Simulation summary

According to r²SCAN+rVV10, Ba3SnP3 (P21/c) (remark: without LO-TO splitting) has a highest zone-center phonon frequency of 332 cm⁻¹.
At the r²SCAN level, MgAgSb (I-4c2) shows a largest longitudinal e of 0.25 C/m², a largest longitudinal d of 3.6 pC/N, a largest shear d of 6.7 pC/N, a size of hydrostatic d of 0.0 pC/N, a largest longitudinal g of 12.9 mV m/N and a largest thickness coupling k2 of 0.2 %.